Computed values

At the DFT-r2SCAN level, defect-free fcc Cu (pulled normal to (335) at 0 K with the lateral lattice held and no shear, in its smallest cell, which allows no slip, tension positive) shows a normal stress (at 30% strain) of 22.4 GPa.